DFT results

## uncovered (0001) face of cobalt, P atom (in PH2; bonded to 2 H, and to 3 Co of the surface) of reacted PH3 (split into PH2 (on Co) and H (on Co)), coverage 1.19 × 10¹⁴ cm⁻²
r2SCAN ΔSCF on r2SCAN+rVV10 geometries results
remark: not checked against measurements; other products may be lower
ΔBE(P 2p3/2) vs. P bonded to 3 H in gas-phase PH$_{3}$, after adding the work function Φ of the adsorbate-free surface: -2.60 eV
initial-state P 2p3/2 binding energy shift (vs. P bound to 3 H in gaseous PH$_{3}$, work function of the adsorbate-free surface added): 1.62 eV
screening contribution to the P 2p3/2 binding energy shift with respect to P bound to 3 H in gaseous PH$_{3}$, with the work function of the adsorbate-free surface added: -4.22 eV

## gaseous Zr(NMe2)4
PBE0-D3(BJ) results
magnitude of the dipole moment: 0.20 D
HOMO eigenvalue: -5.68 eV
calculated HOMO/LUMO gap, ΔE$_{H}$-L: 5.37 eV
zero-point vibrational correction: 851.0 kJ/mol
standard entropy S° at 298 K: 625 J/(mol K)
wavenumber of the strongest IR-active mode in the harmonic approximation: 2960 1/cm

## amorphous In-Ga-Zn oxide (In:Ga:Zn = 5:1:3), O atom (bonded to 3 In and 1 Zn; 3.48 Å from the defect) at an O vacancy holding one H (charge +1; as H on metal; the missing O was bonded to 2 In and 1 Zn; nearest metals In at 2.1 Å, In at 2.1 Å, Zn at 2.2 Å, In at 3.2 Å and Zn at 3.2 Å)
HSE06 on r2SCAN geometries results
remark: such values missed their lab check; a learned potential made the glass
¹⁷O QCC (C_Q): -1.09 MHz

## t-phase HfO$_{2}$ (P42/nmc) doped with 12.5% Nb (cation-site basis) and 6.25% N (anion-site basis), fully relaxed, single Hf$_{28}$Nb$_{4}$O$_{60}$N$_{4}$ SQS
DFT (PBEsol) results
remark: not checked against measurements; the tetragonal cell is distorted, and is tetragonal only on average
mean electronic dielectric constant: 5.59

## LuRh3B2 (P6/mmm)
DFT (r2SCAN) results
a-axis length: 5.355 Å
unit cell dimension c: 3.107 Å

## diamond cubic silicon, tin substitutional next to a nitrogen substitutional, charge 0, spin 1/2, about C3v symmetry, nucleus: Sn with 3 Si at 2.54 Å and 1 N at 2.84 Å, part of the defect and with the most spin
r2SCAN on HSE06 geometries results
spin-up minus spin-down electron count in the atom's Voronoi cell: 0.342 electrons

## tetragonal germanium dioxide, interstitial chromium, chemical potentials referenced to the elemental phases
rev-vdW-DF2 with HSE06 band edges results
remark: a lower state may be missing; an unsure finite-size correction; not checked against measurements
defect formation energy at mid-gap: 0.55 eV
energetically most favorable charge state, Fermi level halfway between VBM and CBM: 3 e

## wurtzite GaN (P63mc), B on Ga's site next to a vacancy of Ga, charge -2, spin 1/2, about C1 symmetry, nucleus: Ga with 4 N at 1.93 to 1.99 Å, 1.99 Å from the atom with the most spin
hybrid DFT (HSE06) results
remark: the isotropic part lacks core polarization
principal value of A(⁶⁹Ga) closest to zero: -97.4 MHz
middle principal value of A(⁶⁹Ga) by magnitude: -100 MHz
largest-magnitude principal value of the ⁶⁹Ga hyperfine tensor: -104 MHz

## reaction of adsorbed RuF5 with adsorbed Si(CH3)3 to form adsorbed RuF4 and SiF(CH3)3 on Ru(0001)
harmonic transition-state theory on r2SCAN+rVV10//rev-vdW-DF2 results
remark: the same calculation in rev-vdW-DF2 missed its lab check on barriers; a lower minimum lies just before the saddle; further bonds break past the saddle
common logarithm of the rate constant of the forward reaction in s⁻¹ per site, at 200 °C and unit coverages: 6.9
common logarithm of the rate constant of the forward reaction in s⁻¹ per site, at 300 °C and unit coverages: 7.9
common logarithm of the rate constant of the forward reaction in s⁻¹ per site, at 400 °C and unit coverages: 8.7

## cubic gallium phosphide, gallium self-interstitial, charge 0, spin 1/2, about Cs symmetry, nucleus: P with 5 Ga at 2.37 to 2.62 Å, 2.43 Å from the atom with the most spin, mean of 2 alike
r2SCAN on HSE06 geometries results
remark: this charge is never the stable one; the state is in doubt
spin-up minus spin-down electron count in the atom's Voronoi cell: 0.039 electrons

## 5-layer stack of BN in Ab Bc Ca Ac Ba stacking, registry given bottom first, anions in caps
HSE06 on r2SCAN+rVV10 geometries results
remark: not checked against measurements
difference in mean electrostatic potential at the atomic sites (layer 2 minus layer 1, counted from the bottom): 133.2 mV
difference in mean electrostatic potential at the atomic sites (layer 3 minus layer 2, counted from the bottom): 117.5 mV
difference in mean electrostatic potential at the atomic sites (layer 4 minus layer 3, counted from the bottom): -1.3 mV
difference in mean electrostatic potential at the atomic sites (layer 5 minus layer 4, counted from the bottom): -131.3 mV

## CH$_{2}$N* on Al-terminated θ-CuAl$_{2}$(001) with 8.2 N* per nm² already present, A = 1.46 nm²
RPBE//rev-vdW-DF2 results
remark: the same calculation in rev-vdW-DF2 missed its lab check on clean surfaces; the surface itself rearranges; the layer rearranges into a higher form than its reference, and a lower one may exist; the search may have missed a lower arrangement of the layer; may include a further rebuilding of the surface
formation energy referenced to gas-phase CH$_{4}$, NH$_{3}$ and H$_{2}$: 0.97 eV
adsorption energy penalty vs. the clean surface (positive = weaker binding): -0.17 eV

## Al$_{2}$O$_{3}$-covered In$_{0.5}$Ga$_{0.5}$As(110), Ga atom (bonded to 3 As at 2.43 to 2.46 Å; 0.0 Å from the defect's centre; 1.3 Å into the In0.5Ga0.5As from the interface) at a Ga dangling bond (backed by three As) (charge +1; 1.3 Å into the In0.5Ga0.5As from the interface) in a stack
HSE06 ΔSCF results
remark: atoms' shifts narrowly missed their lab check; one small model of the interface; the alloy is an ordered stand-in
XPS binding-energy shift of Ga 2p from the same atom's defect-free value: 1.25 eV

## gas-phase reaction HfMe4 + H2O → HfMe3(OH) + CH4
r2SCAN-D4//PBE0-D3(BJ) results
remark: not checked against measurements
enthalpy change of the reaction at 298 K: -189.8 kJ/mol

## (0001) surface of β-Si$_{3}$N$_{4}$ with 6.0 NH$_{2}$ nm⁻² and 6.0 NH nm⁻², etch step (*N)2SiF2 + H2O(g) → (*N)SiF2(OH) + *NH (H2O breaking the Si-N back bond; once the site has reacted with 1 HF; the site also has a dative bond to *NH2), cell area 1.50 nm²
transition-state theory on r2SCAN+rVV10 results
remark: this method missed its lab check on barriers; a higher saddle may lie on the way
common logarithm of the reaction frequency per free site in s⁻¹ at 25 °C, gas supplied at 1 Torr: -5.2
common logarithm of the reaction frequency per free site in s⁻¹ at 250 °C, gas supplied at 1 Torr: -2.4
common logarithm of the reaction frequency per free site in s⁻¹ at 600 °C, gas supplied at 1 Torr: -0.8
log10 of the kinetic constant in s⁻¹ for the adsorbed molecule passing over the barrier at 25 °C: -4.0
log10 of the kinetic constant in s⁻¹ for the adsorbed molecule passing over the barrier at 250 °C: 2.8
log10 of the kinetic constant in s⁻¹ for the adsorbed molecule passing over the barrier at 600 °C: 6.3

## intermediate of the gas-phase ligand exchange WF6 + Al(N(CH3)2)3 → W(N(CH3)2)F5 + Al(N(CH3)2)2F, 2S+1 = 1, both reactant-side and product-side bonds present
ωB97X-D3(BJ) results
separation of the aluminum and fluorine atoms between which the reaction forms a bond: 1.79 Å
Mayer bond order of the Al–F bond formed in the reaction: 0.61

## 5-atom Ru cluster on the bare RuO$_{2}$(110) surface, no reaction with the surface
DFT (PBEsol) results
remark: the same calculation in r2SCAN+rVV10 missed its lab check; the slab's magnetism may be an artefact
energy of the heaped or upright form less the flat-lying form: -0.58 eV

## gaseous AlH2(NEt2), name: (diethylamido)dihydridoaluminium
ωB97M-V//ωB97X-D3(BJ) results
remark: the ion is at best metastable
Al 3p contribution to the orbital occupied by the extra electron at the optimized anion geometry: 67 %
Al 3s contribution to the orbital occupied by the extra electron at the optimized anion geometry: 12 %
N 2p contribution to the orbital occupied by the extra electron at the optimized anion geometry: 8 %
H 1s contribution to the orbital occupied by the extra electron at the optimized anion geometry: 7 %
added-electron orbital character not attributable to occupied free-atom shells (geometry-optimized anion): 6 %
root-mean-square radius of the excess electron's orbital at the optimized anion geometry: 2.5 Å

## gas-phase dissociative electron attachment e⁻ + GeCl2(OMe) → GeCl2⁻ + OCH3
PBE0-D3(BJ)//ωB97X-D3(BJ) results
remark: not checked against measurements
0 K thermochemical threshold energy: 0.14 eV

## amorphous Ga-Zn-O with Ga:Zn = 2:1, Zn atom (bonded to 4 O; 2.66 Å from the defect) at interstitial H (charge -1; as a hydroxyl; nearest metals Zn at 2.6 Å, Zn at 2.6 Å, Zn at 2.6 Å, Zn at 2.7 Å and Zn at 2.7 Å)
HSE06 on r2SCAN geometries results
remark: such values missed their lab check; a learned potential made the glass; metals trap two of the electrons, and in HSE06 such forms are almost never as stable as charge +1; includes a lasting rearrangement of the glass
nuclear quadrupole coupling constant C_Q of ⁶⁷Zn: 16.8 MHz

## initially bare amorphous InGaZnO$_{4}$ surface after substitution of 2 Cl for each of 6.0 O atoms per nm², cell area 1.16 nm²
r2SCAN+rVV10 results
remark: a rebuilt layer, which a real surface needn't reach; from a provisional projection; one patch of a glass that a learned potential made
mean ICOHP per Cl-Ga bond, added Cl with 1 Ga neighbors: -7.35 eV
average Cl–Ga ICOBI of added Cl atoms coordinated to 1 Ga: 0.95

## 4H-silicon carbide, interstitial oxygen next to aluminum substituting for silicon, 4H polytype, charge -1, on the Si site with 4 C at 1.88 to 1.89 Å, atom: Al with 4 C at 1.99 to 2.07 Å and 1 O at 2.20 Å, part of the defect
PBEsol ΔSCF on r2SCAN geometries results
remark: such values missed their lab check, which had only other elements
Al 2p BE shift referenced to the aluminum-on-silicon defect with charge -1: 0.25 eV

## isolated slab with 8 metal-atom layers built from bulk P42/nmc HfO$_{2}$ in the (112) orientation, Miller indices referred to a 3.6 × 3.6 × 5.2 Å cell, 1 HF adsorbed per 36 Å² surface cell on each side
PBEsol on r2SCAN+rVV10 geometries results
remark: not checked against measurements; it may have no barrier to the lower form; only metastable
surface energy (mean of both faces, relative to the crystal and free HF at 0 K): 0.42 J/m2
energy with respect to the bulk monoclinic (P21/c) phase and isolated HF at 0 K: 255.0 meV per cation
adsorption energy per HF relative to the bare film (negative if favorable): -2.906 eV

## 2L PtSe$_{2}$ with antiparallel AbC-AcB stacking order, in-plane lattice strained -2% along both axes, site letters run upward, cations lowercase and anions uppercase
r2SCAN+rVV10 results
remark: not checked against measurements
vertical separation between the closest atomic planes of neighboring layers: 3.062 Å
potential step ΔV (upper minus lower vacuum): 72.8 mV
rigid-layer shear (C) mode frequency: 15.5 1/cm
out-of-plane rigid-layer mode frequency: 23.7 1/cm
V$_{top}$ − V$_{bottom}$ (mean electrostatic potential at each layer's atoms): 64.4 mV
areal density of electrons transferred from the bottom to the top layer: -2.36 ×10¹² cm⁻²

## In_Mo in Mo(100) (site depth 4.6 Å)
rev-vdW-DF2 results
height of the indium atom over the uppermost atoms of the pristine surface: -4.58 Å
In displacement from the ideal lattice site: 0.02 Å
shortest In–Mo distance: 2.80 Å
QTAIM charge of In: -0.09 e
maximum displacement of the host atoms: 0.10 Å

## gaseous Ti(C5Me5)H3
PBE0-D3(BJ) results
magnitude of the dipole moment: 2.82 D
HOMO eigenvalue: -6.82 eV
calculated HOMO/LUMO gap, ΔE$_{H}$-L: 5.21 eV
zero-point vibrational correction: 632.8 kJ/mol
standard entropy S° at 298 K: 473 J/(mol K)
wavenumber of the strongest IR-active mode in the harmonic approximation: 1661 1/cm

## bixbyite In2O3 (Ia-3), interstitial F next to interstitial F, charge -1, spin 1/2, about C1 symmetry, nucleus: O with 4 In at 2.13 to 2.20 Å, 2.67 Å from the atom with the most spin
r2SCAN on HSE06 geometries results
¹⁷O C$_{Q}$: 0.91 MHz
spin-up minus spin-down electron count in the atom's Voronoi cell: 0.066 electrons

## iridium monosilicide (Pnma), oxygen hopping between interstitial positions, at the highest saddle for diffusion along [010], O next to 3 Si and 1 Ir, host Si displaced off the lattice sites
DFT (r2SCAN) results
remark: rough, from a coarse k-mesh
Ω$_{rel}$: 8.4 Å3

## Si substituting for Al at the coincidence interface of Al3Sc(111) with two sheets of graphene, most stable site, one solute atom per 0.87 nm², matched at 3:16 surface cells, rotated by 30°, graphene strained by 1.8% and 1.8%
r2SCAN+rVV10 results
remark: an idealized interface, with no sites tried inside the graphene
minimum Si-Sc distance from the solute: 2.81 Å
minimum Si-Al distance from the solute: 2.82 Å
Bader partial charge of the Si impurity atom: -1.44 e
Voronoi volume of the Si solute: 20.7 Å3

## gas-phase dissociation SiF3(NEt2) → SiF2(NEt2) + F
r2SCAN-D4//ωB97X-D3(BJ) results
remark: not checked against measurements
bond dissociation energy (BDE) at 0 K: 6.81 eV

## zinc-blende SiGe (F$\bar{4}$3m), germanium-site vacancy next to boron substituting for silicon, ordered-alloy cell, N↑ − N↓ equivalent to 1 μB with defect charge 0 and 0 μB with defect charge -1
DD-r2SCAN results
remark: the same atoms are lower as another defect; the spin is unsure; a lower electronic state was found; such values missed their lab check
vertical emission energy for radiative electron capture at charge state 0: 0.31 eV
vertical optical transition energy for electron ionization at q = -1: 0.87 eV
vertical transition energy for radiative hole capture, initial charge state -1: 0.23 eV
vertical hole photoionization energy of the defect in charge state 0: 0.79 eV

## gas-phase dissociative ionization e⁻ + HfEt → Hf⁺ + C2H5 + 2 e⁻
CCSD(T)//ωB97X-D3(BJ) results
remark: not checked against measurements; an atom's spin-orbit lowering may be too small
0 K thermochemical threshold energy: 9.18 eV